{"formula": "C15b MgCu4Sn", "case": "-1% (001) biaxial strain", "xc": "GGA-PBEsol", "volume [Å³ per atom]": 13.9}
{"formula": "CsCl-type magnesium monoxide", "xc": "rigid-ion Morse (force field)", "total energy with respect to the P63/mmc structure [meV atom⁻¹]": 418.8}
{"formula": "Cd4Se2STe", "sg": "Cmmm", "xc": "HSE", "ΔHf [eV per atom]": -0.51}
{"formula": "cubic H6 K1 Rh1 Sr1", "sg": "F-43m, #216", "case": "+2% (110) biaxial strain", "xc": "GGA-PBEsol", "minimum optical phonon frequency ω_min at the Γ point (imaginary modes negative) [1/cm]": 109.6, "ε∞ (isotropic average)": 3.685, "isotropically averaged refractive index n(λ → ∞)": 1.920}
{"formula": "tetragonal Al1 In1 S2", "sg": "I4/mcm, #140", "xc": "r²SCAN", "minimum optical phonon frequency ω_min at the Γ point (imaginary modes negative) [1/cm]": 50.63}
{"formula": "cubic Pd1 Ru1 Si2", "sg": "Fm-3m, #225", "xc": "GGA-PBEsol", "N(E) within ~0.2 eV of EF [states/eV per atom]": 0.913, "Fermi velocity averaged over the Fermi surface [10⁵ m/s]": 3.819, "second-order elastic constant C11 [GPa]": 206.8, "second-order elastic constant C12 [GPa]": 226.3, "second-order elastic constant C44 [GPa]": 64.24, "intraband plasma frequency ωp (isotropic average) [eV]": 6.809}
{"formula": "monoclinic Al3 As1 Sb2 Se3 Zn3", "sg": "Cm, #8", "xc": "DFT-LDA", "electron band mass [m_e]": 0.10}
{"formula": "tetragonal Ga6 N8 Si1 Zn1", "sg": "P-42m, #111", "xc": "GFN1-xTB (tight binding)", "minimum optical phonon frequency ω_min at the Γ point (imaginary modes negative) [1/cm]": 70.96}